DFT results

sX-LDA predicts that a (010)-oriented surface of ordered In0.5Al0.5P0.5As0.5 [Cm] (8.2 Å thick film) has a VBM depth below vacuum of 5.8 eV.
HISS predicts that Co substituting for Ru in TaRuCu2 [I4/mmm] (1 in 9) has a near-Fermi-level density of states (DOS, window half-width ≈ 0.4 eV) of 0.272 states/eV per atom.
PBEsol predicts that a (100)-oriented surface of Pr1 Rh2 Si2 [I4/mmm] (4.0 Å thick film) has a vacuum work function of 4.1 eV.
r2SCAN predicts that the (11-20) surface of Rh2Co5Ni [R3m] (3.8 Å film) has a total magnetic moment per atom of 1.6 Bohr magnetons per atom.
r2SCAN gives palladium replacing nickel in Ca3 Ga3 Ni1 [P-1] (1/4 substitution) a near-Fermi-level density of states (DOS, window half-width ≈ 0.4 eV) of 0.603 states/eV per atom.
MS-PBEl gives iridium replacing bismuth in rhombohedral perovskite BiAlO3 (25% Ir doping) a computed widest DOS gap near the Fermi level EF of 1.892 eV and a computed energy of the lowest unoccupied state relative to the highest occupied state of 1.892 eV.
r2SCAN predicts that Ti4Nb3 [P21/m] has an a-axis length of 7.316 angstrom, a lattice parameter b of 4.507 angstrom and a unit-cell edge length c of 8.099 angstrom.
BLYP gives Ga4As3N [Pm-3m] a near-Fermi-level density of states (DOS, window half-width ≈ 0.4 eV) of 0.518 states/eV per atom.
PBEsol gives a neutral Sr vacancy in Sr2ZnGa3Al4 [P-4m2] (40-atom cell) a near-Fermi-level density of states (DOS, window half-width ≈ 0.4 eV) of 0.291 states/eV per atom.
HISS+SOC gives a (110)-oriented surface of La3 N1 O1 S2 [C2/m] (7.8 Å thick film) a computed minimum vertical band gap of 3.228 eV.
MACE-MPA-0 (machine-learned potential) predicts that Al1 Pd4 Sc5 [P4/mmm] has a heat of formation of -0.8 eV/atom.
PBEsol predicts that a neutral vacant zirconium site in Cu1 Pt6 Zr1 [P4/mmm] (32 atoms per supercell, pure elements as reference) has a ΔEf of 5.5 eV.
PBEsol+SOC gives Li1 Mn1 O5 P1 [P-1] a max. atomic spin moment ms of 2.454 μB and a largest magnitude of the atomic orbital moment μL of 0.027 μB.
HSE06+D3 predicts that an ultrathin sheet of At4 Mg1 Sn1 [C2/m] (1-layer slab) has a computed minimum vertical band gap of 2.720 eV.
r2SCAN gives Ga1 Mg1 Pd1 [P-62m] a near-Fermi-level density of states (DOS, window half-width ≈ 0.2 eV) of 0.325 states/eV per atom.
r²SCAN+rVV10 gives a (100)-oriented surface of Ag2 Al1 [C2/m] (19.8 Å thick film) a near-Fermi-level density of states (DOS, window half-width ≈ 0.2 eV) of 0.266 states/eV per atom.